Calculated properties

At the hybrid DFT (HSE06) level, orthorhombic W3Y2O12 shows a calculated VBM–CBM gap of 6.2 eV. At the DFT (r2SCAN) level, Al4Ni2Sc3 (space group P-6, no. 174) shows a λep⟨(ħω)²⟩ in r²SCAN, including any correction for spin–orbit coupling of 124 meV² and an ω_log (r2SCAN, with any SOC correction) of 13.4 meV. At the r²SCAN, with independent particles level, In7Pd8Zr (space group Pm-3m, no. 221) shows a 248 nm k value of the film of 1.92 and a film refractive index at 248 nm of 1.89. According to DFT (r2SCAN), FeMnLiO4 (space group Imma, no. 74) has a total magnetic moment per atom of 0.3 μ_B/atom. According to isotropic Eliashberg theory in r²SCAN, NdRhCu (space group Pnma) (spin-orbit: if heavy) has a superconducting critical temperature Tc from the isotropic Eliashberg equations of 0.0 K. At the DFT (r2SCAN) level, V2TbK2RbO8(0001) surface (space group P-3m1, no. 164) shows a surface energy of 0.4 J m⁻². At the hybrid DFT (HSE06) level, NbLi5O5 (space group C2/m, no. 12) shows a calculated smallest valence-to-conduction band separation at the same k-point of 5.57 eV, a density of 3.20 g/cm3 and a signed distance to the hull of all other phases (positive above) of 5 meV atom⁻¹. According to the Boltzmann equation for a metal (on r²SCAN's electron-phonon coupling, with PBEsol's spin-orbit correction), IrMg2Lu (space group Cmcm, no. 63) has an electron λ_mfp (300 K, r2SCAN, any SOC correction applied) of 7.6 nm, a resistivity due to electron-phonon scattering at 300 K of 22.77 micro-ohm cm, a ρ(300 K) for 8 nm × 8 nm wire (r2SCAN, SOC-corrected where applicable) of 30.2 micro-ohm cm, a Drude relaxation time at 300 K (r2SCAN, with any spin-orbit correction) of 13.3 fs, a resistivity anisotropy ρ_max/ρ_min (r2SCAN, with any spin-orbit correction) of 1.56 and a lowest principal value of ρe-ph at 300 K from r2SCAN with any correction for spin-orbit interaction of 18.81 micro-ohm cm. At the r²SCAN+rVV10 level, Hf2ZnN (space group Cmcm) shows an atomic volume of 15 Å³ per atom. At the r²SCAN, for the best-conducting or the mean polarisation level, CuIr2Sc3 (space group P-3m1, no. 164) (remark: above a zero of ε1 at 2.63 eV that is too damped to count) shows a lowest plasmon energy (best-conducting or mean polarization) of 13.11 eV. At the HSE06 with independent particles, at long wavelengths level, CuMnBr4 (space group I-4) (wavelength: 193) shows an independent-particle refractive index n(λ → ∞) from the HSE06 band structure of 1.93 and a static-limit birefringence Δn(0) at the HSE06 independent-particle level of 0.153. According to DFT (r2SCAN), Ni4Mn (space group Cmmm, no. 65) has a density of 8.71 g/cm3, a signed distance to the hull of all other phases (positive above) of 2 meV atom⁻¹, a cohesive energy of the solid of 4.53 eV per atom and a DOS at the Fermi level of 0.56 per eV per atom.